Q: What does r2SCAN+SOC give for RuPd12Pt3 (space group P4/mmm)?
A: The orbital moments (spins along c, Ru) is 0.093 μB and the orbital moments (spins along a, Ru) is 0.087 μB.

Task: estimate the r2SCAN+SOC result for Cr2C (space group P-31m).
Answer: orbital moments (spins along [1 1 0.63], Cr) -0.007 μB and orbital moments (spins along [−0.53 −0.53 1], Cr) -0.009 μB

Q: What does r2SCAN+SOC give for Co2Ni3Ir (space group C2/m)?
A: The orbital moments (spins along [103], Ir) is 0.093 μB and the orbital moments (spins along [4 0 −1], Ir) is 0.096 μB.

Task: estimate the r2SCAN+SOC result for HfFeSi (space group Pnma, no. 62).
Answer: orbital moments (spins along b, Hf) -0.032 μB, orbital moments (spins along b, Si) -0.003 μB, orbital moments (spins along a, Hf) -0.031 μB, orbital moments (spins along a, Fe) 0.092 μB and orbital moments (spins along a, Si) -0.001 μB

Task: estimate the r2SCAN+SOC result for NiIr4ZnGa2 (space group P4/mmm).
Answer: orbital moments (spins along c, Ni) 0.039 μB, orbital moments (spins along c, Ir) 0.039 μB, orbital moments (spins along [110], Ni) 0.058 μB and orbital moments (spins along [110], Ir) 0.032 μB

Q: What does r2SCAN+SOC give for ordered TiFe₂Ga₀.₅Al₀.₅ (space group P4/mmm, no. 123)?
A: The orbital moments (spins along [110], Fe) is 0.028 μB.

Task: estimate the r2SCAN+SOC result for MnFe₆P₄ (space group P6̄m2, no. 187).
Answer: orbital moments (spins along c, Mn) 0.010 μB and orbital moments (spins along a, Mn) 0.015 μB

Task: estimate the r2SCAN+SOC result for Mn3Co4Sb (space group I4/mmm).
Answer: orbital moments (spins along c, Co) 0.030 μB, orbital moments (spins along c, Sb) 0.005 μB and orbital moments (spins along a, Sb) 0.005 μB

Task: estimate the r2SCAN+SOC result for Sr₂CaRhO₆ (space group P2₁/c, no. 14).
Answer: orbital moments (spins along [1 0 0.57], Rh) 0.010 μB and orbital moments (spins along [1 0 −0.59], Rh) 0.010 μB

Q: What does r2SCAN+SOC give for Ag₂PdCr₂S₆ (space group C2/m, no. 12)?
A: The orbital moments (spins along [1 0 −0.19], Cr) is -0.018 μB.

Task: estimate the r2SCAN+SOC result for Pd₄Au (space group Immm, no. 71).
Answer: orbital moments (spins along a, Au) 0.019 μB

Q: What does r2SCAN+SOC give for CsEu₂Cl₅ (space group I4/mcm, no. 140)?
A: The orbital moments (spins along c, Eu) is -0.021 μB and the orbital moments (spins along a, Eu) is -0.003 μB.

Q: What does r2SCAN+SOC give for MnNb₃S₆ (space group P6₃22, no. 182)?
A: The orbital moments (spins along c, Mn) is 0.007 μB and the orbital moments (spins along a, Mn) is 0.011 μB.

Q: What does r2SCAN+SOC give for Fe₄NiPt₅ (space group P4/mmm, no. 123)?
A: The orbital moments (spins along a, Ni) is 0.052 μB.

Q: What does r2SCAN+SOC give for manganese(II) iodide (MnI₂) (space group P3̄m1, no. 164)?
A: The orbital moments (spins along c, Mn) is 0.025 μB, the orbital moments (spins along c, I) is 0.004 μB, the orbital moments (spins along a, Mn) is 0.026 μB and the orbital moments (spins along a, I) is 0.005 μB.

Task: estimate the r2SCAN+SOC result for Cr₂TiSe₆ (space group C2/m, no. 12).
Answer: orbital moments (spins along [−0.47 0 1], Cr) -0.014 μB, orbital moments (spins along [−0.47 0 1], Ti) 0.000 μB and orbital moments (spins along b, Cr) -0.002 μB

Q: What does r2SCAN+SOC give for La₁₂Co₆Ge (space group Im3̄, no. 204)?
A: The orbital moments (spins along b, La) is -0.005 μB, the orbital moments (spins along c, La) is -0.004 μB and the orbital moments (spins along c, Co) is 0.044 μB.

Task: estimate the r2SCAN+SOC result for Zr₆FeGe₂ (space group P6̄2m, no. 189).
Answer: orbital moments (spins along c, Fe) 0.042 μB and orbital moments (spins along a, Fe) 0.034 μB

Task: estimate the r2SCAN+SOC result for (NH₄)₂NaVF₆ (space group C2/m, no. 12).
Answer: orbital moments (spins along [−0.10 0 1], V) -0.041 μB

Q: What does r2SCAN+SOC give for MnCoRh₆ (space group P4/mmm, no. 123)?
A: The orbital moments (spins along c, Mn) is 0.023 μB, the orbital moments (spins along [110], Mn) is 0.025 μB and the orbital moments (spins along [110], Co) is 0.083 μB.

Task: estimate the r2SCAN+SOC result for WFe₁₄Ge (space group Cmmm, no. 65).
Answer: orbital moments (spins along c, W) 0.082 μB and orbital moments (spins along b, W) 0.035 μB

Task: estimate the r2SCAN+SOC result for CrRu₆Ga₅ (space group Cmmm, no. 65).
Answer: orbital moments (spins along b, Cr) -0.005 μB and orbital moments (spins along c, Cr) -0.001 μB

Task: estimate the r2SCAN+SOC result for Gd2GeCl2 (space group P-3m1).
Answer: orbital moments (spins along [0.08 0.17 1], Gd) 0.012 μB

Q: What does r2SCAN+SOC give for FePtAl2 (space group P4/mmm)?
A: The orbital moments (spins along c, Fe) is 0.062 μB and the orbital moments (spins along a, Fe) is 0.049 μB.